CH2C adsorbed on Ir(111) precovered with 3.9 O per nm², 1.03 nm² cell / rev-vdW-DF2 / shortest bond from adsorbate C to surface Ir: 1.99 Å / C-C bond length within the adsorbate: 1.41 Å / C-H bond length within the adsorbate: 1.09 Å